[GGA-PBEsol] barium hydride in Pnma, No. 62, (100) slab, slab thickness = 16.6 Å: surface energy = 0.44 J/m²